| Compound | Symmetry | Functional | Remark | Net moment [μB per atom] |
|---|---|---|---|---|
| Mg2ScCl7 | C2/m | r²SCAN+rVV10 | - | 0.00 |
| MnF₄ (manganese tetrafluoride) | #109 | r²SCANh | - | 0.60 |
| FrCsPdBr₄ (francium cesium palladium bromide) | #41 | r²SCAN+rVV10 | - | 0.00 |
| Zr₃S₄ (zirconium sulfide) | #221 | r²SCAN+rVV10 | - | 0.00 |
| As₃S₆I | #1 | r²SCAN+D4 | - | 0.00 |
| HfN (hafnium nitride) | #221 | r²SCAN | - | 0.10 |
| CoRuF6 | R-3 | PBE | - | 0.62 |
| U₃ON₂S₃ | #59 | r²SCAN+rVV10 | the magnetic order is undecided | 0.44 |